Computed values

DFT (PBEsol) gives Cu on Al's site in Al (Fm-3m) (remark: this method missed its lab check) an isotropic elastic dipole (positive for lattice expansion) of -3.4 eV.